{"compound": "Ca2PoI2", "space_group": "P-3m1, trigonal", "method": "r2SCAN+rVV10", "formation energy [eV atom⁻¹]": -1.76}